Computed values

| compound | space group | theory | result |
|---|---|---|---|
| ThPSe | P4/nmm, tetragonal | r²SCAN | plasma frequency 4.70 eV; rms Fermi velocity 9.30 ×10⁵ m/s; resistivity times mean free path 21.4 ×10⁻¹⁶ Ω m²; lowest plasma frequency 0.92 eV; highest plasma frequency 5.72 eV; resistivity times mean free path along best axis 14.6 ×10⁻¹⁶ Ω m² |
| CaMg2Pd2Sn2 | R-3m | r²SCAN | interband ε2 (3 eV) 8.5; interband ε2 (5 eV) 5.9 |